First-principles data

Calculations on MnFe2Si [Fm-3m] with LAK (remark: doubtful: it includes the strain energy of another functional's geometry) yield a formation energy of 0.2 eV/atom.
Calculations on HfGeW2O10 [Pmm2] (-2% biaxial strain in the (001) plane) with SevenNet-l3i5 (machine-learned potential) yield an energy relative to the unstrained cell of 14.83 meV/atom and a mean in-plane stress, positive in tension of -9.258 GPa.